- In2GeSiO7 (Cm, no. 8): PBE+D3 electron effective mass m* 0.29 m₀
- GeZr2O6 (C222, no. 21): DFT-PBE electron effective mass m* 0.70 m₀
- PbSi9 (I-4), +3.6% shear strain between [110] and [001]: DFT-r2SCAN electron effective mass m* 0.32 m₀
- BaTiO3 (Pm-3m, no. 221), with the lattice vectors of SrTiO3: DFT-r2SCAN electron effective mass m* 0.60 m₀; vs measured: BaTiO3 (P4mm): electron mass 6.5 m_e (n-type)
- In4SeS3 (P1, no. 1), (001) biaxial strain, ε = +1.5%: PBEsol+D3 (remark: doubtful) electron effective mass m* 0.27 m₀
- CdZnSc4O8 (F-43m, no. 216), under 20 GPa: mBJ electron effective mass m* 1.20 m₀
- MoS3, sheet: DFT-PBEsol (remark: doubtful) electron effective mass m* 1.03 m₀
- Mg2Zn3O5 (Imm2, no. 44), (010) biaxial strain, ε = +0.5%: DFT-PBEsol electron effective mass m* 0.23 m₀
- HfTiS4 (Pc): DFT-PBE electron effective mass m* 0.87 m₀
- MgZn3Se4 (P3m1): DFT-PBEsol electron effective mass m* 0.11 m₀
- CaNiSi2O6 clinopyroxene: DFT-r2SCAN (remark: doubtful) electron effective mass m* 3.89 m₀
- La2TaSbO8 (Cm): DFT-r2SCAN electron effective mass m* 1.45 m₀
- beta-ZrNI, (0001) biaxial strain, ε = -0.5%: PBE+D3(BJ) electron effective mass m* 0.88 m₀
- In2SeS (P-6m2, no. 187), uniaxially strained by -1.5% along [11-20]: PBE+D3(BJ) (remark: doubtful: the differences between the cells may be largely numerical noise or rounding) electron effective mass m* 0.11 m₀
- Ge4SSe2Te (Pm, no. 6): SCAN (remark: doubtful) electron effective mass m* 0.29 m₀
- YInN2 (P-4m2, no. 115): DFT-PBEsol electron effective mass m* 0.21 m₀
- NaPb2O6I (Fm-3m, no. 225): DFT-PBE electron effective mass m* 0.76 m₀
- cubic perovskite CsPbI3: SCAN electron effective mass m* 0.17 m₀
- Pb2ZrTiO6 (I4/m, no. 87), (001) biaxial strain, ε = +3%: DFT (LDA) (remark: doubtful: the result may have an error that comes from the set-up or the analysis) electron effective mass m* 0.77 m₀
- Ca3PF3 (Pm-3m): DFT-PBE electron effective mass m* 0.67 m₀
- SnWO5 (Cm, no. 8), (001) biaxial strain, ε = +1.5%: DFT-PBEsol electron effective mass m* 1.63 m₀
- SrPbTi2O6 (Pmm2, no. 25): DFT-PBEsol (remark: doubtful) electron effective mass m* 0.91 m₀
- SrCuF3 (P2/m, no. 10): mBJ electron effective mass m* 1.07 m₀
- Hf3ZrO8 (I-42m, no. 121), +2.4% (100) biaxial strain, out-of-plane dimension fixed: DFT-PBE (remark: doubtful) electron effective mass m* 1.49 m₀
- Ga4Al2P3As3 (Cm, no. 8), uniaxial [010] strain of +3%, laterally clamped: DFT-PBE electron effective mass m* 0.08 m₀
- Pb2HfSnO6 (P4/mmm, no. 123), with the lattice vectors of Pb2TiSnO6: DFT-PBEsol (remark: doubtful) electron effective mass m* 0.26 m₀
- Ba2ZrPbO6 (P4/mmm, no. 123): DFT-PBE electron effective mass m* 0.29 m₀
- ZrSnGe4Si2O16 (Cm, no. 8), uniaxially strained by -2.4% along [001]: LAK electron effective mass m* 0.36 m₀
- AuBiSSe (R3m, no. 160), under 3 GPa: PBEsol+D3 electron effective mass m* 0.20 m₀
- LiScZr2O6 (C2/m, no. 12): DFT-r2SCAN (remark: doubtful) electron effective mass m* 3.27 m₀
- SnSi5C6 (R3), +1.6% biaxial strain in the (0001) plane, other dimensions held: DFT-PBEsol (remark: doubtful) electron effective mass m* 0.34 m₀
- NaAsF4 (R-3m): DFT-r2SCAN (remark: doubtful) electron effective mass m* 1.84 m₀